Computed values

[r2SCAN+rVV10] ZrBr2 (space group P-1): formation enthalpy = -1.5 eV per atom; vs lab value: ZrBr2 (phase not stated): formation enthalpy -418 kJ/mol
[DFT-PBEsol] Fe-Co-Sn compound FeCo2Sn3 (space group Cmmm): formation enthalpy = -0.1 eV per atom
[DFT-r2SCAN] mercury hafnium zirconium nitride (HgHf2Zr2N3) (space group P63/mmc): formation enthalpy = -1.5 eV per atom
[DFT-r2SCAN] RhSbTe (space group Pnma): formation enthalpy = -0.5 eV per atom
[DFT-r2SCAN] potassium scandium molybdenum sulfide (KScMo12S26) (space group P-6): formation enthalpy = -1.0 eV per atom
[HSEsol] Al3TeS2 (space group Cm): formation enthalpy = -0.8 eV per atom
[DFT-r2SCAN] Ti2Si2Se (space group P4/nmm): formation enthalpy = -0.6 eV per atom
[r2SCAN+rVV10] calcium dysprosium selenide (CaDy2Se4) (space group P2/m): formation enthalpy = -2.2 eV per atom